Simulation summary

With HSEsol, we obtain for Ba2ZnSb2 [Ibam] an energy liberated on incorporation of O2 of 6.78 eV per molecule.
Calculations on ZnCu2GeS4 [No. 7] with r2SCAN yield an energy liberated on incorporation of O2 of 5.03 eV per molecule and a first-step O2 uptake by mass of 1.6 %.
With r2SCAN+rVV10, we obtain for pyrite-type PtP2 [No. 205] an energy liberated on incorporation of O2 of 5.16 eV per molecule and a first-step O2 uptake by mass of 24.9 %.
With r2SCAN, we obtain for SbAsS3 [P-1] (remark: the crystal is unstable) an energy liberated on incorporation of O2 of 3.87 eV per molecule.
With r2SCAN+rVV10, we obtain for In2CuNaTe4 [No. 82] (remark: the crystal is unstable) an energy liberated on incorporation of O2 of 5.61 eV per molecule.
Calculations on In2CuLiTe4 [No. 17] with r2SCAN+rVV10 (remark: the crystal is unstable) yield an energy liberated on incorporation of O2 of 5.05 eV per molecule.
With HSEsol, we obtain for ZnBaSb2Te5 [No. 63] (remark: the crystal is unstable) an energy liberated on incorporation of O2 of 9.08 eV per molecule.
Calculations on monoclinic As2Te3 with HSE06 yield an energy liberated on incorporation of O2 of 4.05 eV per molecule and a first-step O2 uptake by mass of 9.0 %.
With r2SCAN+rVV10, we obtain for In2Se3 [No. 8] an energy liberated on incorporation of O2 of 4.13 eV per molecule and a first-step O2 uptake by mass of 10.3 %.
Calculations on Mo2TeS7 [P1] with r2SCAN+rVV10 (remark: the crystal is unstable) yield an energy liberated on incorporation of O2 of 3.81 eV per molecule.